Computed values

ionization of [HfCl₃(OH)(H₂O)₂] in water to its conjugate base [HfCl₃(OH)₂(H₂O)]⁻ and H⁺ | DLPNO-CCSD(T)/CBS//B3LYP-D4 plus ωB97M-V/SMD solvation with no outer waters and a literature proton hydration energy (remark: the same calculation in ωB97M-V/SMD missed its lab check; the method's mean absolute error on like measurements is 4.4 log units) | pK_a at 25 °C 1.9